Simulation summary

crystal	space group	system	functional	wavenumber of the lowest-lying optical phonon at the Brillouin zone centre (negative if imaginary) [cm-1]
Ni3Ag	Pm-3m, No. 221	on the lattice of Ni3In	r2SCAN meta-GGA	118.4